Within ωB97X-D3(BJ), the gas-phase insertion MoH2(EtCp)2 + SiF2 → MoH(SiHF2)(EtCp)2 is found to have a Hirshfeld partial charge on Mo in the reaction product of 0.31 e and a Hirshfeld partial charge on Si in the reaction product of 0.26 e.
Within ωB97X-D3(BJ), the oxidative addition reaction Mo(C6H6)(CO)2 + HCl → MoH(C6H6)Cl(CO)2 in the gas phase (remark: the path may end in a higher isomer of the product) is found to have a Hirshfeld partial charge on Mo in the reaction product of 0.31 e.